clean tetragonal W2N(001) with the β-Mo2N structure, ordered monolayer of the carboxylic acid C9H18O2 (R-COOH → RCOO* + ½ H2, R = octyl) | rev-vdW-DF2 (remark: not checked against measurements; the uncoated surface has a lower, rebuilt form; a small difference, which magnifies errors) | ΔE_rxn per additional molecule for a coverage change from 3.64 to 5.46 nm⁻² (exothermic if negative) -3.7 eV
gaseous YCl3(PMe3), name: trichloro(trimethylphosphine)yttrium | ωB97M-V//ωB97X-D3(BJ) (remark: not checked against measurements) | vertical ionisation energy (VIE) 10.11 eV | ionization energy (adiabatic) 8.65 eV | adiabatic electron affinity 0.56 eV | negative-ion vertical detachment energy 1.07 eV
Mg-substituted wurtzite ZnS (16.7% cation-site substitution), zero stress, single Zn40Mg8S48 SQS, homogeneous polarization switching via the nonpolar h-BN-like phase | r²SCAN (remark: not checked against measurements) | ferroelectric switching barrier 302.2 meV per formula unit | total energy change on polarization reversal with the dopant configuration frozen 0.0 meV per formula unit
hexagonal Ru (ruthenium) (space group P63/mmc, hexagonal), interstitial C paired with Si substituting for Ru, 96-atom host supercell, defects separated by 2.05 Å, no host atom adjacent to both, 5 ruthenium atoms next to the carbon | r²SCAN | shortest carbon-ruthenium distance 1.99 Å
glassy In2O3, In atom (bonded to 6 O; 3.60 Å from the defect) at an O vacancy holding one H (charge +1; as H on metal; the missing O was bonded to 4 In; nearest metals In at 1.9 Å, In at 2.2 Å, In at 2.2 Å, In at 2.7 Å and In at 3.4 Å) | r²SCAN (remark: not checked against measurements; a learned potential made the glass; without the cell's charged background, about 0.2 eV higher per unit of positive charge; with the core hole its sign may differ) | initial-state contribution to the In 1s binding energy shift from the average over In atoms in the defect-free film 0.17 eV | initial-state ΔBE(In 1s) vs. the same atom without the defect 0.14 eV
InN in the P63mc structure containing 8.9×10²⁰ carbon impurities per cubic centimeter on 2.78% of the indium lattice positions, q = 0 dopants in a periodic supercell, undoped-host r2SCAN lattice parameters, site symmetry C_s, scalar-relativistic | TASK on r2SCAN geometries (remark: not checked against measurements) | shift of the valence band maximum on doping, referenced to the host atomic cores -0.034 eV | spectral weight retained by the valence band edge 73 % | C share of the VB edge 0.1 %
a-InGaZnO4 (6.9 OH/nm²), band of the bend of OH bonded to Ga and In (mixed with the bend of OH bonded to two Zn; the 3rd highest in wavenumber of 4 such; one mode per cell) at the reacting site before the step O-H* + WF6 → O-WF5* + HF, slab model with a cell area of 1.2 nm² | rev-vdW-DF2 (remark: not checked against measurements; one small patch, and a learned potential made the glass) | I_IR per cell (E ⊥ surface) 1.4 km/mol
alpha-cristobalite SiO2 (101) surface carrying 4.9 × 10¹⁴ single silanols/cm², band of the O-H stretch of OH bonded to Hf and Si (one mode per cell) at the reacting site before the step Hf-O-H* + ZnEt2 → Hf-O-ZnEt* + C2H6 (earlier: HfCl4 binds at O-H and loses Cl as HCl, then H2O replaces the grafted group's Cl with OH, releasing HCl (three times)), slab model with a cell area of 1.6 nm² | rev-vdW-DF2 (remark: not checked against measurements) | I_IR per cell (E ⊥ surface) 14 km/mol
orthorhombic ZrSi2 (zirconium disilicide) (space group Cmcm, orthorhombic) | r²SCAN (remark: not checked against measurements) | bulk ballistic conductance per unit area along [100] at 300 K 0.332 ×10¹⁵ S/m²
NbN (space group P-6m2), Zn migration by the vacancy mechanism, on N's site, paired with a vacancy of N | optB86b-vdW on r2SCAN geometries (remark: not checked against measurements; activation energies built on it missed their lab check) | in-plane migration barrier, (001) plane 2.82 eV | upper limit on the migration energy for diffusion in all three dimensions 5.23 eV | maximum saddle-point energy of the dopant-moving jumps, with the lowest dopant–vacancy pair as zero 0.93 eV
CrO2Cl2 + SiH2Cl2 → CrO2(SiHCl2)Cl + HCl (silylation, gas phase) | PBE0-D3(BJ)//ωB97X-D3(BJ) (remark: not checked against measurements; a species has a lower, rearranged form) | ΔH_rxn at 298 K 39.3 kJ mol⁻¹
oxygen-vacancy–hydrogen complex near the interface of an amorphous Al2O3 film on amorphous SiO2, depth in a-Al2O3 = 1.2 Å, relative to interface 2 | r²SCAN (remark: one site in one model; a lower structure may be missing; the passivant doesn't stay bonded at the defect; includes a wider rearrangement of the stack; an unsure charge correction; not checked against measurements) | H binding energy with E_F at the valence band edge of a-Al2O3 (free-atom reference, positive = bound) 3.63 eV
polar o-HfO2 with 12.5% of the cations replaced by Y and 3.12% of the O sites left vacant as compensation, Hf28Y4O62 SQS (one configuration), (001) film, in-plane strain +2% biaxial, single domain, long axis labelled 1, polarization axis labelled 3 with its sense taken from the fluorite parent | DFT-LDA (remark: not checked against measurements) | d33,f along the film normal -4.31 pm/V
TaF5(ads) → TaF4(ads) + F(ads) on Al3Ta(110) (Al termination, I precoverage 2.9 nm⁻²), periodic surface cell of 1.4 square nanometres | r2SCAN+rVV10//rev-vdW-DF2 (remark: the same calculation in rev-vdW-DF2 missed its lab check on clean surfaces' barriers; an adsorbed state may be short-lived) | forward barrier E_a,fwd, referenced to the adsorbed reactant 0.09 eV
Co–CH3C(O)CC(CH3)O bond cleavage, Co(CH3C(O)CC(CH3)O)* → Co* + CH3C(O)CC(CH3)O*, on Co/Si-terminated CoSi2 (110) | rev-vdW-DF2 (remark: this method puts whole depositions too far uphill; the surface itself rearranges) | energy change of the surface reaction, each species adsorbed on its own -0.48 eV
cubic GaP (gallium phosphide) (space group F-43m, cubic), Ga recoil, PKA bonded to 4 P, 144-atom supercell, T = 0 K, recoil about 3° off [-1-1-1] and 68° from the direction to a bonded neighbor, impact parameter 2.1 Å with the P atom 4.0 Å ahead, single trajectory at a PKA energy of 9.95 eV | r2SCAN molecular dynamics | kinetic energy of the primary knock-on atom at 5.15 fs 9.66 eV | kinetic energy of the primary knock-on atom at 9.52 fs 9.16 eV | kinetic energy of the primary knock-on atom at 11.76 fs 8.89 eV | kinetic energy of the primary knock-on atom at 18.68 fs 8.04 eV | kinetic energy of the primary knock-on atom at 25.96 fs 7.15 eV | kinetic energy of the primary knock-on atom at 39.29 fs 5.37 eV